V_O+H complex in a-InSnO with In:Sn = 5:1, charge state -1, H bonded to Sn (1.78 Å) and In (2.30 Å), closest O 2.47 Å away from H by DFT-r2SCAN (remark: a learned potential made the glass; this method's wavenumbers just missed their lab check) => highest H vibrational frequency in the harmonic approximation 1512 1/cm, Bader atomic charge of H -0.48 e
V_O in amorphous In-Ga-O (In:Ga = 1:5 at. ratio), site-averaged value by DD-PBE0 + transition-state theory with r²SCAN prefactors (remark: a learned potential made the glass; not checked against measurements; only 16 of 32 sites gave a value; in r2SCAN it would probably ionise first at most sites; a larger cell would probably lower r2SCAN's barrier at most sites) => log10 of the vacancy hop rate (s⁻¹), lowest-barrier hop, charge state 0, 100 °C -15.4, log10 of the vacancy hop rate (s⁻¹), lowest-barrier hop, charge state 0, 400 °C -2.2
m-HfO₂, Zr–Cu complex (Zr(Hf)–Cuᵢ), charge +2, spin 1/2, about C1 symmetry, nucleus: Zr with 7 O at 2.04 to 2.26 Å, part of the defect, 3.8 Å from the atom with the most spin by DFT-HSE06 (remark: not checked against measurements) => ⁹¹Zr quadrupole coupling constant C_Q -24.3 MHz, EFG asymmetry parameter η 0.72
V substituting for Zr in amorphous Cu₅₀Zr₅₀, sample mean, one value per site by DFT-r2SCAN (remark: this method missed its lab check; a learned potential made the glass; only 1 site gave a value; sites were chosen for an easy hop of the host's atom) => Q − Q_self for the vacancy hop, with Zr as the self-diffusing atom (barrier difference less binding) 0.76 eV
a-Ga-Zn-O (cation ratio Ga:Zn = 1:5), O atom (bonded to 4 Zn; 3.32 Å from the defect) at an O vacancy (charge +2; the missing O was bonded to 1 Ga and 2 Zn; nearest metals Ga at 2.4 Å, Zn at 2.7 Å, Zn at 2.7 Å, Zn at 2.7 Å and Zn at 2.8 Å) by DFT-r2SCAN (remark: such values missed their lab check; a learned potential made the glass; the sign means little, as η is near 1) => ¹⁷O quadrupole coupling constant (C_Q) 1.48 MHz, EFG asymmetry parameter η 0.92
beta-Si₃N₄, Ge–P complex (GeSi–PSi), lowest-energy configuration for each charge state by DFT-HSE06 (remark: its two charges lie on unlike sites or axes; not checked against measurements) => (+1/−1) charge transition level above the VBM 3.97 eV, linear pressure coefficient of ε(+1/-1) − E_VBM 16 meV/GPa, d[E_C − ε(+1/-1)]/dP -2 meV/GPa
(101)-oriented alpha-cristobalite SiO₂ with 4.9 Q3 Si-OH surface sites per nm², band of the rock of CH3 bonded to Al (the lower in wavenumber of 2 such; 2 modes per cell) at the reacting site after the step Hf-O-H* + AlMe3 → Hf-O-AlMe2* + CH4 (earlier: HfCl4 binds at O-H and loses Cl as HCl, then H2O replaces the grafted group's Cl with OH, releasing HCl (three times)), slab model with a cell area of 1.6 nm² by r²SCAN+rVV10 (remark: the product may have lower forms) => share of the assigned vibration in the band 55 %
H₃PO₄-mediated Ga–N bond scission in the GaN model cluster GaF₂(H₂O)-NHGa(OH)₂(H₂O) in water, with 3 extra explicit water molecules and 1 M etchant, route where the new group first attaches to the metal by PBE0-D3(BJ)/SMD//B3LYP-D4 (remark: this method missed its lab check; the metal has fewer neighbors than in many solids, so may react far more easily than its film; the metal may hold too few waters; ωB97M-V's barriers on metals are below measured ones; forms with a further bridge, which can be much lower, were left out) => Gibbs free energy barrier at 25 °C (largest rise from the reactants or any preceding minimum) 62.1 kJ/mol, lg(k/s⁻¹) per bond from Eyring theory at 25 °C and c(etchant) = 1 mol/L 1.9
SiH₂Cl₂(a) → SiHCl₂(a) + H(a) on Si-terminated Mo₃Si(110) predosed to a coverage of 14.8 F atoms/nm², periodic surface cell of 1.35 square nanometres by RPBE//rev-vdW-DF2 (remark: the surface itself rearranges; the layer rearranges into a lower form than its reference; it may split as it lands; the layer has a lower arrangement that the search missed; counts from the reactant's rearranged layer; may include a further rebuilding of the surface; the reactant is unbound in this method, so this means little) => activation energy (E_a) relative to the adsorbed reactant state 2.41 eV
zinc-blende Si₀.₅Ge₀.₅, Sn–vacancy complex (SnGe–VSi), an ordered alloy, charge +1, spin 1/2, about Cs symmetry, nucleus: Si with 4 Ge at 2.39 to 2.42 Å, 6.01 Å from the atom with the most spin, mean of 2 alike by PBEsol on HSE06 geometries (remark: sensitive to the k-mesh) => spin-up minus spin-down electron count in the atom's Voronoi cell 0.019 electrons
c-In₂O₃, Ga–Ga complex (GaIn–GaIn), lowest-energy configuration for each charge state by DFT-r2SCAN (remark: the supercell may bias an open shell's anisotropy; not checked against measurements) => (dE_f/dε_∥)_min over orientations, (001) biaxial strain, tension positive, q = +1, E_F = E_VBM 125 meV/%, largest (most positive) strain derivative of the formation energy among defect orientations, (001) biaxial tension, charge state +1, Fermi level at the valence band maximum 197 meV/%, dE_f/dε for uniaxial stress ∥ [110] (ε > 0 in tension, q = +1, E_F = E_VBM, min. over orientations) 38 meV/%, upper limit over orientations of the formation energy vs. tensile strain slope, uniaxial stress along [110], charge +1, Fermi energy at the valence band edge 78 meV/%
InGaZnO₄ [P2/m, monoclinic], Zn–vacancy complex (ZnGa–VGa), cation-ordered structure, total magnetic moment 1 μB for q = -1 and 0 μB for q = -2 by DFT-r2SCAN (remark: one charge is never the lowest (negative U); the spin is unsure; the pair isn't bound at some charges) => ΔQ in the one-dimensional configuration coordinate diagram (-1/-2) 6.24 amu^½ Å, max. atomic displacement, -1/-2 0.61 Å
RuAl [Pm-3m, cubic], Ni randomly substituted for Ru, 2.8 defects per 100 lattice sites, i.e. 6% of the Ru sublattice by DFT-PBEsol => smallest nearest-neighbour separation between nickel atoms 2.99 Å, minimum Ni–Ru nearest-neighbor distance 2.91 Å, minimum Ni–Al nearest-neighbor distance 2.56 Å, smallest nearest-neighbour separation between ruthenium atoms 2.96 Å, minimum Ru–Al nearest-neighbor distance 2.53 Å, smallest nearest-neighbour separation between aluminum atoms 2.94 Å
corundum (Al₂O₃), Ca–La complex (CaAl–LaAl), charge 0, spin 1/2, about C1 symmetry, nucleus: O with 2 Al at 1.87 to 1.92 Å, 1 O at 2.14 Å, 1 La at 2.18 Å and 1 Ca at 2.24 Å, 2.14 Å from the atom with the most spin by PBEsol on HSE06 geometries => isotropic hyperfine parameter a for ¹⁷O -45.9 MHz, electron–nuclear dipolar coupling constant T for ¹⁷O (A∥ = A_iso + 2T) -57.1 MHz, ¹⁷O quadrupole coupling constant -5.15 MHz, spin-up minus spin-down electron count in the atom's Voronoi cell 0.348 electrons
a-In-Ga-O (cation ratio In:Ga = 1:2), Ga atom (bonded to 4 O at 1.77 to 1.87 Å), defect-free, melt-quenched sample 7 by DFT-r2SCAN (remark: such values missed their lab check; a learned potential made the glass; the sign means little, as η is near 1) => ⁷¹Ga NMR quadrupolar coupling parameter C_Q -19.4 MHz, EFG asymmetry parameter η 0.97
Ni(CH₂CHCH₂)₂ adsorbed on the CH₃-precovered (6.4 nm⁻²), Al/Ni-terminated NiAl(110) surface, periodic surface cell of 0.94 square nanometres by r²SCAN+rVV10//rev-vdW-DF2 (remark: the same calculation in rev-vdW-DF2 missed its lab check on clean surfaces; it binds differently on the clean surface) => shift in adsorption energy vs. the clean surface (positive if weaker) 0.49 eV
carbon-bridged OSG (SiCOH) with bridging CH₂:O = 1:3 (model Si₃₂C₁₆O₄₈H₃₂), reaction Si-C + CH3OH → Si-OCH3 + H-C of one molecule with one Si-C bond, scissile bond of 1.86 Å chosen to give a low-energy transition structure, attacked Si center bearing 3 O and 1 C, departing C bearing 2 H and 2 Si, angled 110°, 110° and 112° from that bond by PBE0-D3(BJ) on r²SCAN+rVV10 geometries (remark: the same calculation in r2SCAN+rVV10 missed its lab check on reaction energies; the glass is a bond-switching model) => Δ_rE relative to the infinitely separated molecule and glass, negative if exoergic -0.79 eV
otherwise clean GaN(10-10), reaction H2O(g) + C2H5* → OH* + C2H6(g) (exchange with a surface group; the molecule's H atom bonds to the surface group's C atom, and the rest of the molecule stays on the surface) at a surface Ga atom, a neighbouring N bears H, 1.32 nm² cell by r²SCAN+rVV10 => zero-point energy correction to the reaction energy from the separated reactants to the separated products 0.06 eV
F-terminated Si(100)-(2×1) (one F per dimer atom), C atom (in C9H17HfN2; bonded to 3 H and N; one of 4 alike) of reacted HfCp(NMe2)3 (split into C9H17FHfN2 (with F from the slab, with no bond to the surface) and C2H6N (on Si)), surface coverage 0.85 nm⁻² by r²SCAN ΔSCF on r²SCAN+rVV10 geometries (remark: its lab check passed, but had no case like this; other products may be lower) => E_B(C 1s) (adsorbate-free surface E_vac = 0, calibrated to one experimental line) 291.20 eV
SiHCl₃* on Co/Si-terminated CoSi(100) with Si* preadsorbed at 13.7 nm⁻², periodic surface cell of 1.17 square nanometres by RPBE//rev-vdW-DF2 (remark: the same calculation in rev-vdW-DF2 missed its lab check on clean surfaces) => adsorption energy E_ads (negative = bound) 0.25 eV
a-In-Ga-Zn-O (In:Ga:Zn = 1:4:1) containing an F_i defect, mean over 3 sites with 1 Ga + 1 Zn around the defect's anion by DFT-HSE06 (remark: a learned potential made the glass; not checked against measurements; a lower hop is often missed; one hop doesn't show how mobile it is) => lowest F hopping barrier, q = -1 0.99 eV
H loss from SiH₄* to give SiH₃* and H* on the Si-terminated (112) facet of tetragonal-phase MoSi₂ already carrying 16.9 F adatoms per nm², periodic surface cell of 1.24 square nanometres by rev-vdW-DF2 (remark: the layer has a lower arrangement that the search missed; the surface itself rearranges; the layer rearranges into a higher form than its reference, and a lower one may exist; may include a further rebuilding of the surface) => Si-H bond length in the transition state (breaking bond) 2.05 Å, ν‡ (magnitude of the imaginary frequency, fixed slab) 727 1/cm, net adsorbate charge at the transition state from Bader analysis -0.12 e, ZPE(TS) − ZPE(reactant state) -0.02 eV
a-In-Zn-O (cation ratio In:Zn = 1:5), O atom (bonded to 4 Zn; 3.10 Å from the defect) at an O vacancy holding two H (charge +2; as one H on metal and a hydroxyl; the missing O was bonded to 4 Zn; nearest metals Zn at 1.7 Å, Zn at 2.0 Å, Zn at 2.2 Å, Zn at 2.6 Å and In at 3.1 Å) by HSE06 on r²SCAN geometries (remark: such values missed their lab check; a learned potential made the glass; includes a lasting rearrangement of the glass) => ¹⁷O quadrupole coupling constant (C_Q) 3.29 MHz
amorphous In-Ga-Zn oxide (In:Ga:Zn = 3:1:2), O atom (bonded to 2 In and 2 Zn; 2.87 Å from the defect) at an O vacancy holding one H (charge -1; as H on metal; the missing O was bonded to 3 In; nearest metals In at 1.9 Å, In at 2.2 Å, In at 2.2 Å, Zn at 3.5 Å and Zn at 3.5 Å) by HSE06 on r²SCAN geometries (remark: such values missed their lab check; a learned potential made the glass; it may ionize in a larger cell; metals trap two of the electrons, and in HSE06 such forms are almost never as stable as charge +1; includes a lasting rearrangement of the glass) => ¹⁷O quadrupole coupling constant (C_Q) 1.66 MHz
hydroxylated monoclinic ZrO₂ (-111) facet with 4.5 μ-OH groups per nm², Si atom (bonded to 4 F, and to 2 O of the surface) of intact adsorbed SiF4, surface coverage 0.75 nm⁻² by HSE06 ΔSCF on r²SCAN+rVV10 geometries (remark: not checked against measurements; a bond of the surface opens) => ΔE_B(Si 2p3/2) relative to Si bound to 4 F in SiF₄(g) -3.96 eV
hexagonal La2O3 [P-3m1], F on O's site next to Zr on La's site, in its lowest form at each charge by DFT-r2SCAN (remark: not checked against measurements) => (+2/+1) charge transition level above the VBM 3.86 eV, linear pressure coefficient of ε(+2/+1) − E_VBM 2 meV/GPa, d[E_C − ε(+2/+1)]/dP 0 meV/GPa
reaction Sc(N(CH3)2)3* → Sc(CH3NCH2)(N(CH3)2)2* + H* on Al/Sc-terminated Al3Sc(111) precovered with 10.3 H per nm², periodic surface cell of 2.03 square nanometres by optB88-vdW//rev-vdW-DF2 (remark: the same calculation in rev-vdW-DF2 missed its lab check on clean surfaces' barriers) => apparent activation energy relative to the gas-phase reactant -1.37 eV, ΔΔE_TS (covered − clean, each vs. gas phase) 0.75 eV
gaseous Zn(nPr), name: propylzinc by G0W0@ωB97X-D3(BJ)//ωB97X-D3(BJ) (remark: not checked against measurements) => IE of occupied level 1, numbered from the top with degenerate levels merged 7.0 eV, IE of occupied level 2, numbered from the top with degenerate levels merged 9.5 eV, IE of occupied level 3, numbered from the top with degenerate levels merged 10.5 eV, IE of occupied level 4, numbered from the top with degenerate levels merged 12.1 eV, IE of occupied level 5, numbered from the top with degenerate levels merged 12.2 eV, IE of occupied level 6, numbered from the top with degenerate levels merged 12.9 eV
amorphous In-Ga-Zn oxide (In:Ga:Zn = 3:2:1), In atom (bonded to 5 O at 2.08 to 2.37 Å), defect-free, quenched sample 7 by HSE06 on r²SCAN geometries (remark: such values missed their lab check, which had only other elements; a learned potential made the glass) => ¹¹⁵In quadrupole coupling C_Q (eQV_zz/h) 288 MHz
initially bare InP(110), after adsorbing 4.1 O per nm², reaction 1/2 O2(g) → O(surface), 1.47 nm² cell by r²SCAN+rVV10 (remark: this method missed its lab check on metals; a rebuilt layer, which a real surface needn't reach) => coverage-averaged reaction energy, 0 → this coverage -3.08 eV, coverage-averaged reaction energy, 2.0 nm⁻² → this coverage -3.29 eV
B-O bond-breaking reaction in wet etching of borosilicate glass (modeled as a B(OH)₂-OSi(OH)₃ cluster) by aqueous HF, no further explicit waters, etchant at 1 mol/L, associative path by PBE0-D3(BJ)/SMD//B3LYP-D4 (remark: this method missed its lab check) => Gibbs free energy barrier at 25 °C (largest rise from the reactants or any preceding minimum) 97.7 kJ/mol, lg(k/s⁻¹) per bond from Eyring theory at 25 °C and c(etchant) = 1 mol/L -4.3
rock-salt MgO with 2 Zr for Mg and 4 Li for Mg in 16 formula units, lowest arrangement found, stress-free, space group C2/m by HSE06 on r²SCAN+rVV10 geometries (remark: not checked against measurements) => calculated energy band gap 6.18 eV